Simulation summary

bromine-terminated silicon (100) in the 2×1 reconstruction (one Br at each end of every dimer), one impact of a neutral 25 eV Cl atom, incident along the normal, aimed at a point 0.1 Å from the highest Si atom, on a line that passes 0.77 Å from Br 2.1 Å above the top and 0.10 Å from Si at the top, slab at 0 K; r²SCAN molecular dynamics (remark: one trajectory, not a mean); Cl projectile depth at deepest penetration (from the topmost host atom, positive downward): -2.85 Å; minimum over time of the distance from the projectile to the nearest Br atom: 1.50 Å; minimum over time of the distance from the projectile to the nearest Si atom: 3.02 Å; highest single-atom silicon recoil energy in the target: 1.10 eV; highest single-atom bromine recoil energy in the target: 12.75 eV